crystal; space group; experiment; functional; result
UCu5; F-43m; density 10.6 g/cm³; DFT-PBE; "density 10.52 g/cm3; E_hull (compound itself excluded from the hull) 89 meV atom⁻¹; crystal binding energy relative to isolated atoms 3.89 eV per atom; density of states at the Fermi energy 1.25 per eV per atom"
GaRh; P6_3/mmc; -; DFT-r2SCAN; "density 9.37 g/cm3; crystal binding energy relative to isolated atoms 4.63 eV per atom; density of states at the Fermi energy 0.37 per eV per atom"
TiCaGeO5; C2/c; -; DFT-r2SCAN; "density 4.13 g/cm3; E_hull (compound itself excluded from the hull) -20 meV atom⁻¹; crystal binding energy relative to isolated atoms 5.97 eV per atom"
TaCuK2S4; Fddd; -; DFT-r2SCAN; "density 3.52 g/cm3; E_hull (compound itself excluded from the hull) -4 meV atom⁻¹; crystal binding energy relative to isolated atoms 4.43 eV per atom"
YLiRb4O4; I222; -; DFT-r2SCAN; "density 4.13 g/cm3; E_hull (compound itself excluded from the hull) 64 meV atom⁻¹; crystal binding energy relative to isolated atoms 3.90 eV per atom"
IrSrSi; P2_13; -; DFT-r2SCAN; "density 7.52 g/cm3; crystal binding energy relative to isolated atoms 5.32 eV per atom; density of states at the Fermi energy 0.70 per eV per atom"
Cs3N3Te; Cm; -; DFT-r2SCAN; "density 3.37 g/cm3; E_hull (compound itself excluded from the hull) 28 meV atom⁻¹; crystal binding energy relative to isolated atoms 3.28 eV per atom"
RhCr; Pmma; -; DFT-r2SCAN; "density 9.53 g/cm3; E_hull (compound itself excluded from the hull) -56 meV atom⁻¹; crystal binding energy relative to isolated atoms 4.62 eV per atom; density of states at the Fermi energy 0.85 per eV per atom"